{"compound": "a-InGaZnO4 at a low density of 4.75 g/cm³", "system": "O atom (bonded to 1 Ga and 2 Zn at 1.80 to 2.10 Å), sample 2, generated by quenching, no defect introduced", "method": "r2SCAN", "remark": "such values missed their lab check; a learned potential made the glass", "C_Q (e²qQ/h) of ¹⁷O [MHz]": 4.53, "quadrupolar asymmetry parameter ηQ": 0.71}